Computed values

| formula | space group | system | theory | calculated band gap [eV] | measured |
|---|---|---|---|---|---|
| TiNbMoPt intermetallic | F-43m | - | HSE06 hybrid DFT | 0.00 | - |
| HfNb2TaC4 (hafnium niobium tantalum carbide) | P2/m | - | vdW-DF | 0.00 | - |
| Ta2NbRu2Cu intermetallic | P4mm | - | WC | 0.00 | - |
| MoWGe4 (molybdenum tungsten germanide) | Cmmm | - | WC | 0.00 | - |
| TiWCN | I41md | - | DFT-LDA | 0.00 | - |
| La2OTeS | Ima2 | - | SCAN+rVV10 | 1.03 | - |
| BiPO4 | Cmcm | at p = 4 GPa | HSE06 hybrid DFT | 5.16 | BiPO4 (phase not stated) at ambient pressure: band gap 3.85 eV |
| ZnLi3 intermetallic | Pm-3m | - | HSEsol | 0.00 | - |
| K2NaRhH6 (potassium sodium rhodium hydride) | P-3m1 | - | rev-vdW-DF2 | 2.77 | - |
| Ba2LaZrO6 | C2/m | -0.8% uniaxial strain along [010] | HSE06 hybrid DFT | 0.00 | - |
| GeSe2 | C222 | using the SiSe2 cell parameters | PBEsol+D3(BJ) | 0.00 | unstrained GeSe2 (amorphous): optical gap 2.2 eV (optical absorption) |
| AuIrS2 (gold iridium sulfide) | R-3m | - | HSE06 hybrid DFT | 2.08 | - |